AlTa9Se19 [Cm] by r2SCAN+D4 -> energy cost of exfoliation per unit area (ΔE_exf) 6.0 meV/Å²
BiZn2Ta3O12 [P-421m], compare: mixture by RPBE -> GGA-RPBE atomic volume 12.55 Å3/atom, energy of formation E_f at the RPBE level -1.946 eV/atom
CsOsO4 [Pbcn], (121) surface by r2SCAN+rVV10 -> specific surface energy 0.20 J/m2
YbGe2As2 [R-3m] by r2SCAN+D4 -> magnetic moment 0.00 μB per atom